Crystal; Symmetry; System; Functional; Volume per atom [A^3/atom]
CoNiGe₄; R3̄m; at 2.5 gigapascals; MACE-MPA-0 (machine-learned potential); 15.2